DFT results

- tetragonal SnZn4Ni5 (P4/mmm, no. 123): revTPSS (remark: doubtful: it includes the strain energy of another functional's geometry) E_f -0.22 eV atom⁻¹
- tetragonal BeCd2SSe2 (I-4m2, no. 119): PBE CBM effective mass 0.14 mₑ
- tetragonal ordered Hf0.4Zr0.6O2 (I4/mmm, no. 139), ε_biax = +2% in the (001) plane: PBE hole conductivity effective mass (directional harmonic mean) 0.711 mₑ, half-trace of the in-plane stress tensor (compression negative) 11.16 GPa
- orthorhombic H2Mg2SiO5 (Imm2, no. 44), ε_biax = +2% in the (001) plane: MACE-MPA-0+D3(BJ) (machine-learned potential) E_strain 4.086 meV per atom, half-trace of the in-plane stress tensor (compression negative) 2.755 GPa
- orthorhombic ordered Si0.5Ge0.5 (Pmma, no. 51), ε_biax = -1% in the (100) plane: PBE E_strain 2.465 meV per atom, half-trace of the in-plane stress tensor (compression negative) -1.786 GPa
- rock-salt LaAs (Fm-3m): PET-OMAD-S (machine-learned potential) Voigt–Reuss–Hill shear modulus 18.14 GPa, polycrystalline Young's modulus (Hill) 50.40 GPa, elastic constant C11 157.6 GPa, elastic constant C12 34.45 GPa, elastic constant C44 5.36 GPa
- tetragonal Ga2NiPt (P4/mmm, no. 123), ε_biax = +2.4% in the (001) plane: MACE-MPA-0 (machine-learned potential) mean atomic volume 14.2 A^3/atom
- hexagonal Pt4GePb (P-6m2, no. 187): PBEsol DOS within ~0.2 eV of EF 0.585 states/eV per atom
- monoclinic Ti2TaHf3N6 (C2/m, no. 12), ε_biax = -1.5% in the (001) plane: PET-OMAD-S (machine-learned potential) mean atomic volume 10.4 A^3/atom
- Fe2CoNi (P4/mmm), -2.25% uniaxial strain along [100]: LDA magnetic moment per atom 1.63 μ_B/atom
- CoGe2 (Cmce), -1% uniaxial strain along [010]: PBEsol DOS within ~0.4 eV of EF 0.401 states/eV per atom, E_strain 0.943 meV per atom, uniaxial normal stress (compression negative) -2.105 GPa
- monoclinic ordered Ge0.75Sn0.25 (P2_1/m, no. 11): GFN1-xTB (tight binding) mean atomic volume 26.1 A^3/atom
- anti-Ruddlesden–Popper Bi2Ca4O: PET-OMat-S (machine-learned potential) Voigt–Reuss–Hill shear modulus 28.58 GPa, polycrystalline Young's modulus (Hill) 70.54 GPa, elastic constant C11 87.20 GPa, elastic constant C12 23.79 GPa, elastic constant C13 25.06 GPa, elastic constant C33 76.02 GPa
- rutile TiO2, ε_biax = -1.5% in the (001) plane: PBEsol softest optical mode frequency at q = 0 (negative if unstable) 81.16 cm-1
- WMoS6 (P4mm): WC mean atomic volume 28.8 A^3/atom
- ScInGa2O6 (R3), at 3 GPa: PBE CBM effective mass 0.30 mₑ